Calculated properties

At the TASK level, the Si vacancy near the interface of a SiO2 layer on 4H-SiC(1-100) (in 4H-SiC, 3.7 Å from interface 1, site coordinated by 4 C) (remark: one site in one model; shallow levels aren't counted; the defect moves or rebonds away from this site) shows a favoured charge state with the Fermi energy at the 4H-SiC VBM of 2 e and a stable charge state at the CBM of 4H-SiC of -3 e.